Calculated properties

[rev-vdW-DF2] H-terminated Si(100)-(2×1) (one H per dimer atom), band of the Ru-C stretch of CH bonded to two C and Ru (mixed with the skeletal bend at CH bonded to two C and Ru; one mode per cell) at the reacting site after the step Si-H* + Ru(EtCp)(dmpd) → Si-Ru(EtCp)* + Hdmpd (dmpd = 2,4-dimethylpentadienyl), 1.2 nm² supercell (remark: the product may have lower forms): average length of the bonds undergoing the stretching vibration = 2.158 Å
[HSE06 ΔSCF on r2SCAN+rVV10 geometries] bare amorphous Al2O3 substrate, Cl atom (bonded to Si, and to Al of the surface) of intact adsorbed SiMe3Cl, areal coverage of 0.90 per square nanometer (remark: not checked against measurements; one small patch, and a learned potential made the glass; at best metastable, as a reacted form is lower): Cl 2p3/2 binding energy minus that of Cl bonded to Si in gaseous SiMe3Cl = 1.06 eV
[ωB97M-V/SMD//B3LYP-D4 with no outer waters] aqueous conversion of [Sc(C2H4NO2)(OH)(H2O)4]⁺ (pentagonal bipyramidal, singlet, ligand bound by 1 amine N and 1 carboxyl O) to [Sc(C2H5NO2)(OH)2(H2O)3]⁺ (octahedral, singlet, ligand bound by 1 carboxyl O, protonated at amine N), balanced by liquid water; ligand, in any protonation state: glycinate (remark: not checked against measurements): standard free energy change ΔG° at 25 °C = 10.2 kJ/mol
[LAK on r2SCAN geometries] a-InZnO (In:Zn = 5:1), O atom (bonded to 4 In; 3.92 Å from the defect) at an O vacancy (charge +2; the missing O was bonded to 4 In; nearest metals In at 2.3 Å, In at 2.7 Å, In at 2.7 Å, In at 2.9 Å and In at 3.5 Å) (remark: such values missed their lab check; a learned potential made the glass; includes a lasting rearrangement of the glass): ¹⁷O QCC (C_Q) = -2.03 MHz
[r2SCAN+rVV10] β-Si3N4(0001) surface with 6.0 NH2/nm² and 6.0 NH/nm², reaction N-Ta(NtBu)(NEt2)2* + NH3 + NH3 → N-Ta(NtBu)(NH2)(NEt2)* + HNEt2 + NH3 (co-reactant's ligand exchange; following N-H* + Ta(NtBu)(NEt2)3 → N-Ta(NtBu)(NEt2)2* + HNEt2; the grafted Ta is bonded to one NH of the surface), 1.50 nm² surface cell (remark: not checked against measurements): co-adsorption energy, both molecules, before reaction (negative = bound) = -0.85 eV, reaction energy after byproduct desorption, relative to the separated reactants = 0.24 eV, E(separated products) − E(separated reactants) at the best site found = 0.15 eV, ΔE (separated reactants → adsorbed products, before desorption) = -0.27 eV, combined desorption energy of both gaseous products = 0.51 eV
[rev-vdW-DF2] AlN(10-10) with OH and H coadsorbed one per site on all first-layer Al and N atoms respectively, band of the C-H stretch of CH3 bonded to N (the highest in wavenumber of 3 such; one mode per cell) at the reacting site after the step O-H* + Hf(NMe2)4 → O-Hf(NMe2)3* + HNMe2, 0.9 nm² supercell (remark: the product may have lower forms): harmonic frequency ω = 2993 cm⁻¹
[PBEsol ΔSCF on r2SCAN geometries] metal-insulator-metal stack of monoclinic (010) HfO2 with (001) TiN electrodes and an additional oxygen dose of 7.5 × 10¹⁴ atoms/cm², Hf atom (bonded to 6 O at 2.06 to 2.19 Å; 2.5 Å from the defect's centre; 3.0 Å into the monoclinic HfO2(010) from the electrode's outer plane) at C on O's site (1.0 Å outside the electrode's outer plane) in a stack (remark: atoms' shifts narrowly missed their lab check; one small model of the interface; includes a wider rearrangement of the stack; atoms move off their sites; the oxide's binding energies are probably too high): Fermi-referenced Hf 4f binding energy of the solid minus the vacuum-referenced value for HfF4 gas = -8.89 eV
[harmonic transition-state theory on rev-vdW-DF2] reaction Ru(dmpd)2* → Ru(dmpd)* + dmpd* on Ru(0001) precovered with 1.3 dmpd per nm², 1.59 nm² cell, dmpd: 2,4-dimethylpentadienyl (remark: this method missed its lab check on clean surfaces' barriers; any barrier to entering the layer is left out; the saddle is mainly another motion than the bond's breaking; may be too fast, as any rise to the separated fragments isn't counted): log10 of the unblocked reaction probability per gas-surface encounter at 300 °C (no blocking by the layer) = -4.6
[ωB97M-V/SMD//B3LYP-D4 with 12 explicit outer waters] acid dissociation [Zr(C2H3O2)2(OH)2(H2O)] ⇌ [Zr(C2H3O2)2(OH)3]⁻ + H⁺ in water, ligand, in any protonation state: acetate (remark: this method missed its lab check; the method's mean absolute error on like measurements is 1.6 log units): pK_a at 25 °C = 4.7, ΔG° of reaction at 25 °C = 26.7 kJ/mol
[binary-encounter-Bethe (BEB) theory on G0W0 levels//ωB97X-D3(BJ)] gaseous AlHF2, name: difluorohydridoaluminium (remark: not checked against measurements): σ_ion (total, electron impact, 200 eV) = 4.43 Å², σ_ion (total, electron impact, 500 eV) = 2.82 Å², σ_ion (total, electron impact, 1000 eV) = 1.77 Å²
[r2SCAN+rVV10] (010) surface of α-MoO3 with 7.0 HBr per nm² adsorbed on the clean surface, surface unit cell of 1.29 nm² (remark: a rebuilt layer, which a real surface needn't reach; the slab may be too thin): mean QTAIM (Bader) atomic charge of added H bonded to 1 O = 0.64 e, mean H-O bond distance for added H coordinated to 1 O = 0.997 Å
[r2SCAN on r2SCAN+rVV10 geometries] bare Al(111), Cl atom (in Cl2HSi; bonded to Si, and to Al of the surface) of reacted SiHCl3 (split into Cl2HSi (on Al) and Cl (on Al)), coverage 0.91 per nm² (remark: other products may be lower): ground-state QTAIM charge of Cl = -0.81 e, QTAIM charge of Cl in the presence of the core hole, including the hole's charge = -0.13 e, gain in QTAIM electron population of the adsorbate due to the core hole (exaggerates the charge transfer) = 0.45
[r2SCAN+rVV10//rev-vdW-DF2] reaction AlH(CH3)2* → AlH(CH3)* + CH3* on Al/Rh-terminated RhAl(110) precovered with 11.9 F per nm², 1.01 nm² surface supercell (remark: the same calculation in rev-vdW-DF2 missed its lab check on clean surfaces' barriers; the layer has a lower arrangement that the search missed; the surface itself rearranges; may include a further rebuilding of the surface; it binds differently on the clean surface; the clean surface's value is doubtful): change in transition-state energy from the clean surface, with both energies relative to the gas = -0.80 eV
[binary-encounter-Bethe (BEB) theory on G0W0 levels//ωB97X-D3(BJ)] gaseous Ru(O)H, name: hydridooxoruthenium (remark: not checked against measurements): peak value of the total electron ionisation cross-section Q_ion = 8.24 Å², incident electron energy at maximum ionization cross section = 80 eV
[r2SCAN+rVV10//rev-vdW-DF2] AlH3(N(CH3)3) adsorbed on Al-terminated θ-CuAl2(001) precovered with 2.2 Me-amd per nm², 1.83 nm² cell, Me-amd: N,N'-dimethylacetamidinate (remark: the same calculation in rev-vdW-DF2 missed its lab check on clean surfaces; the layer has a lower arrangement that the search missed; the clean surface's cell may differ in width): E_ads − E_ads(clean surface), positive if weaker = 0.72 eV
[r2SCAN on HSE06 geometries] HfZrO4 in Pc, Co on Hf's site, polar orthorhombic phase, Hf and Zr in alternate (001) planes, charge +1, spin 1, about C1 symmetry (remark: a lower, rearranged state exists; the ground state is unsure): total spin population on the Co atoms = 0.97 electrons, total spin population on the Hf atoms = -0.01 electrons, total spin population on the O atoms = 1.04 electrons, total spin population on the Zr atoms = 0.00 electrons